First-principles data

compound, space group, system, method, remark, 50th-percentile optical transition energy [eV]
AuZnI3, C2/m, on the lattice of InZnI3, rev-vdW-DF2, "doubtful: a control may not isolate what it is meant to, or may not be quite as described", 5.409
rhombohedral GeCl3, R-3, P = 2 GPa, rev-vdW-DF2, -, 7.992
Zr2PtS6, P-31m, -, r²SCAN+D3(BJ), -, 3.659
AgAlO2, P63/mmc, -, MS0, -, 4.998